| compound | case | functional | remark | result |
|---|---|---|---|---|
| gas-phase reaction Zr(N(CH3)2)3Cp → Zr(CH3NCH2)(N(CH3)2)Cp + HN(CH3)2 | - | transition-state theory on r2SCAN-D4//PBE0-D3(BJ) with Lindemann falloff | the same calculation in ωB97M-V missed its lab check on main-group rates; the saddle lies below the separated products | log10 k(T, p) in s⁻¹ for T = 300 °C, p = 100 Pa, bath gas N2 0.2 |
| the gas-phase reaction Al(CH3CH(CH2)CH3)2(Me-amd) → Al(CH3CH(CH2)CH2)(Me-amd) + CH3CH(CH3)CH3 | Me-amd: N,N'-dimethylacetamidinate | transition-state theory on r2SCAN-D4//PBE0-D3(BJ) with Lindemann falloff | the same calculation in ωB97M-V missed its lab check on main-group rates | log10 k(T, p) in s⁻¹ for T = 300 °C, p = 100 Pa, bath gas N2 -8.0 |
| TiO2 (amorphous) | reaction Ti-O + NH3 → Ti-NH2 + H-O of one molecule with one Ti-O bond, for one 1.78 Å Ti–O bond chosen for its low-energy transition state, attacked Ti coordinated by 5 O, leaving O by 2 Ti, Ti–O–Ti angle 131° | transition-state theory on r2SCAN+rVV10 | not checked against measurements; a learned potential made the glass; other bonds change too; may be several orders of magnitude too high; the search is unsure in glasses with a metal; the attacked bond doesn't fully break; no tunnelling or back reaction | log10 of the rate constant in s⁻¹ from the pre-reaction complex at 25 °C -3.4; log10(r/s⁻¹) for the per-bond rate r at 25 °C and an equilibrium gas pressure of 1 bar -3.6 |
| inward diffusion of Si at the Al/Sc-terminated Al3Sc(111) surface | 1.1 Si atoms/nm², from its most stable site on the surface to that up to 2.15 Å deep | r2SCAN+rVV10 + harmonic transition-state theory on rescaled rev-vdW-DF2 geometries and vibrations | not checked against measurements; the saddle leads to a state with a displaced host atom | decadic logarithm of the 200 °C rate coefficient in s⁻¹ 1.4; decadic logarithm of the 300 °C rate coefficient in s⁻¹ 3.4; decadic logarithm of the 400 °C rate coefficient in s⁻¹ 4.8 |
| hydrogenated amorphous silicon carbonitride (SiCN:H) with 21% H (modelled as Si46N32C26H28) | reaction Si-C + HF → Si-F + H-C of one molecule with one Si-C bond, at one 1.96 Å bond picked for a low transition state, with the attacked Si bonded to 1 N and 3 C, and the leaving C to 4 Si at angles of 85°, 110° and 132° to the bond | transition-state theory on r2SCAN+rVV10 | not checked against measurements; the glass is a bond-switching model; this glass's gap and easiest reactions may be those of defects; no tunnelling or back reaction | log10 of the rate constant in s⁻¹ from the pre-reaction complex at 400 °C 6.1; log10(r/s⁻¹) for the per-bond rate r at 400 °C and an equilibrium gas pressure of 1 bar 4.5; log10 of the rate constant in s⁻¹ from the pre-reaction complex at 900 °C 9.0; log10(r/s⁻¹) for the per-bond rate r at 900 °C and an equilibrium gas pressure of 1 bar 5.1 |
| amorphous Sc2O3 | reaction Sc-O + H2O → Sc-OH + H-O of one molecule with one Sc-O bond, at one 2.14 Å bond picked as typical, with the attacked Sc bonded to 6 O, and the leaving O to 4 Sc at angles of 97°, 98° and 118° to the bond | transition-state theory on r2SCAN+rVV10 | not checked against measurements; a learned potential made the glass; other bonds change too; the search is unsure in glasses with a metal; rough, as the saddle's unstable mode wasn't resolved; the attacked bond doesn't fully break; no tunnelling or back reaction | log10 of the rate constant in s⁻¹ from the pre-reaction complex at 400 °C 12.1; log10(r/s⁻¹) for the per-bond rate r at 400 °C and an equilibrium gas pressure of 1 bar -7.6; log10 of the rate constant in s⁻¹ from the pre-reaction complex at 900 °C 12.6; log10(r/s⁻¹) for the per-bond rate r at 900 °C and an equilibrium gas pressure of 1 bar -2.4 |
| gas-phase reaction CH3C(CH2)OH → CH2CCH2 + H2O | - | transition-state theory on ωB97M(2)//PBE0-D3(BJ) with Lindemann falloff | the same calculation in ωB97M-V missed its lab check on main-group rates | log10 k(T, p) in s⁻¹ for T = 300 °C, p = 100 Pa, bath gas N2 -17.0 |
| outward diffusion of B at the ferromagnetic Co(0001) surface | absorbed B (up to 2.15 Å deep) to adsorbed, each in its lowest-energy site, 2.1 atoms/nm² | rev-vdW-DF2 + harmonic transition-state theory | not checked against measurements | decadic logarithm of the 200 °C rate coefficient in s⁻¹ -3.8; decadic logarithm of the 300 °C rate coefficient in s⁻¹ -0.9; decadic logarithm of the 400 °C rate coefficient in s⁻¹ 1.2 |
| amorphous SiC:H dielectric whose H atomic fraction is 42% (represented by Si40C44H60) | reaction Si-Si + H2O → Si-OH + H-Si of one molecule with one Si-Si bond, at one 2.39 Å bond picked for a low transition state, with the attacked Si bonded to 2 C and 2 Si, and the leaving Si to 1 H, 2 C and 1 Si at angles of 98°, 116° and 116° to the bond | transition-state theory on r2SCAN+rVV10 | not checked against measurements; the glass is a bond-switching model; may be several orders of magnitude too high; no tunnelling or back reaction | log10 of the rate constant in s⁻¹ from the pre-reaction complex at 25 °C -12.9; log10(r/s⁻¹) for the per-bond rate r at 25 °C and an equilibrium gas pressure of 1 bar -16.9 |
| HfAl2O5 (amorphous) | reaction Hf-O + H2O → Hf-OH + H-O of one molecule with one Hf-O bond, for a single typical 2 Å bond, target Hf 7-fold coordinated by O, leaving O attached to 1 Al and 2 Hf at 103° and 121° to the bond | transition-state theory on r2SCAN+rVV10 | not checked against measurements; a learned potential made the glass; other bonds change too; may be several orders of magnitude too high; the search is unsure in glasses with a metal; the attacked bond doesn't fully break; no tunnelling or back reaction | log10 of the rate constant in s⁻¹ from the pre-reaction complex at 25 °C -5.4; log10(r/s⁻¹) for the per-bond rate r at 25 °C and an equilibrium gas pressure of 1 bar -16.0 |
| gas-phase reaction SiI3CH2CHCH2 → SiI2CHCHCH2 + HI | - | transition-state theory on ωB97M-V//PBE0-D3(BJ) with Lindemann falloff | this method missed its lab check on main-group rates | log10 k(T, p) in s⁻¹ for T = 300 °C, p = 100 Pa, bath gas N2 -14.0 |
| migration of the H atom deeper into C54-type TiSi2 at its Si-terminated (111) surface | axes a < b < c, the most weakly bound atom of an adsorbed layer of 10.3 H atoms/nm² (7 per cell), with the others left on the surface, from its most stable site up to 2.15 Å deep to that 2.15 to 4.3 Å deep, no tunneling | rev-vdW-DF2 + harmonic transition-state theory | not checked against measurements; the clean surface is partly reconstructed; the shallow and deep sites lie at nearly one depth; the layer reconstructs the surface, and other reconstructions may be lower | decadic logarithm of the 200 °C rate coefficient in s⁻¹ 12.6; decadic logarithm of the 300 °C rate coefficient in s⁻¹ 12.7; decadic logarithm of the 400 °C rate coefficient in s⁻¹ 12.7 |
| a-SiOC (9 at.% C, H-free, Si42C10O64 supercell) | reaction Si-O + H2 → Si-H + H-O of one molecule with one Si-O bond, attack at the Si of one SiO4 unit, 1.61 Å bond taken as typical, leaving O shared by 2 Si with a bridging angle of 121° | transition-state theory on r2SCAN+rVV10 | not checked against measurements; the glass is a bond-switching model; may be several orders of magnitude too high; the attacked bond doesn't fully break; no tunnelling or back reaction | log10 of the rate constant in s⁻¹ from the pre-reaction complex at 25 °C -30.5; log10(r/s⁻¹) for the per-bond rate r at 25 °C and an equilibrium gas pressure of 1 bar -32.1 |
| inward hopping of H at the Si termination of tetragonal MoSi2(112) | the most weakly bound atom of an adsorbed layer of 9.7 H atoms/nm² (8 per cell), with the others left on the surface, from its most stable site on the surface to that up to 2.15 Å deep, no tunneling | BEEF-vdW + harmonic transition-state theory on rescaled rev-vdW-DF2 geometries and vibrations | not checked against measurements | decadic logarithm of the 200 °C rate coefficient in s⁻¹ -3.2; decadic logarithm of the 300 °C rate coefficient in s⁻¹ -0.4; decadic logarithm of the 400 °C rate coefficient in s⁻¹ 1.6 |
| inward diffusion of O at the Rh(110) surface | 1.6 O atoms/nm², from its most stable site on the surface to that up to 2.15 Å deep | BEEF-vdW + harmonic transition-state theory on rescaled rev-vdW-DF2 geometries and vibrations | - | decadic logarithm of the 200 °C rate coefficient in s⁻¹ -24.7; decadic logarithm of the 300 °C rate coefficient in s⁻¹ -18.2; decadic logarithm of the 400 °C rate coefficient in s⁻¹ -13.6 |
| hydrogen ingress at the (0001) face of ruthenium | 1.7 H/nm², most stable surface site → most stable subsurface site within the top 2.15 Å, no tunneling correction | r2SCAN+rVV10 + harmonic transition-state theory on rescaled rev-vdW-DF2 geometries and vibrations | - | decadic logarithm of the 200 °C rate coefficient in s⁻¹ 1.0; decadic logarithm of the 300 °C rate coefficient in s⁻¹ 3.1; decadic logarithm of the 400 °C rate coefficient in s⁻¹ 4.6 |